First-principles data

With r²SCAN+rVV10, we obtain for MeOH adsorbed on amorphous SiO2 with 4.1 OH per nm² (molecular adsorption, coverage 0.69 nm⁻²) (remark: one small patch, and a learned potential made the glass; the surface is metastable, as it has a lower form) a shortest donor-H-to-acceptor distance in O-H···O hydrogen bonds from the surface of 1.61 Å, a largest change in C–O bond distance upon adsorption of 0.011 Å, a largest change in O–H bond distance upon adsorption of 0.011 Å and a largest change in C–H bond distance upon adsorption of -0.003 Å.